Simulation summary

Crystal, Space group, Case, Theory, Result
trigonal Mg2 N2 Sr1, No. 164, conduction electrons, r2SCAN with spin–orbit coupling, highest power factor over relaxation time (300 K) 14 ×10¹⁰ W/(m K² s); highest power factor over relaxation time (600 K) 40 ×10¹⁰ W/(m K² s); highest power factor over relaxation time (900 K) 72 ×10¹⁰ W/(m K² s)
YAuIn, P-62m, -, r2SCAN, "rms displacement at 298 K (Y, c) 0.085 Å; rms displacement at 298 K (Y, perpendicular to c) 0.088 Å; rms displacement at 298 K (Au, c) 0.108 Å; rms displacement at 298 K (Au, perpendicular to c) 0.087 Å; rms displacement at 298 K (In, c) 0.099 Å; rms displacement at 298 K (In, perpendicular to c) 0.085 Å"
Nb3Te4, P63/m, at 600 K, r2SCAN+rVV10, median speed (heat carriers along the worst direction) 1.6 km/s; median lifetime (heat carriers along the worst direction) 11 ps
A15 V3Sb, -, -, r2SCAN, highest phonon energy 36 meV